Computed values

formula; space group; system; theory; surface energy [J/m2]
YMgPd; P-62m; (21-30) face; r²SCAN; 1.1
BaS₃; P-42₁m; (1 0 2) face; r2SCAN+rVV10; 0.6
Ho2AuZn16; R3m; (11-20) surface; r²SCAN; 1.3
Nd₂Hf₂O₇; Fd-3m; (1 1 0) face; r²SCAN; 1.3